atomic Al adsorbed on Al/Ni-terminated NiAl(110) precovered with 5.3 Al(CH3) per nm², surface cell area 0.94 nm²
functional: rev-vdW-DF2
nearest-neighbour Al_ads–Ni_surf distance: 2.41 Å
minimum Al-Al bond length between adsorbate and surface: 2.85 Å